Simulation summary

Task: estimate the r2SCAN result for Ru_Si at the (131) twin boundary in C54 TiSi2 (Si site, 1.8 Å from GB plane, Γ = 1/(0.73 nm²), axes a < b < c) (remark: not checked against measurements).
Answer: segregation energy from a substitutional site in bulk TiSi2 (negative if bound) -0.45 eV

Task: estimate the RPBE result for Cl substituting for Ti at the metastable form of the coincidence interface of C54 TiSi2(001) with N-terminated TiN(111) (solute density one per 1.38 nm², 7:19 coincidence cell, 4.2° rotation, TiN strained by -3.1% and -3.6%, cell setting with a shortest and c longest) (remark: not checked against measurements; an idealized interface, with no sites tried inside the TiN; the clean interface may be only metastable; the solute relaxes over 1 Å off that site).
Answer: segregation energy from a substitutional site in bulk TiSi2 (negative if bound) (most stable site) -2.56 eV

Q: What does r2SCAN give for Al substituting for Ti at the coincidence interface of C54 TiSi2(001) with Si-terminated 3C-SiC(111) (substituting on the most open Ti site, one solute atom per 0.59 nm², matched at 3:7 surface cells, rotated by 10.7°, SiC strained by 1.6% and 1%, with a the shortest axis and c the longest) (remark: not checked against measurements; an idealized interface, with no sites tried inside the SiC)?
A: The segregation energy from a substitutional site in bulk TiSi2 (negative if bound) is -0.10 eV.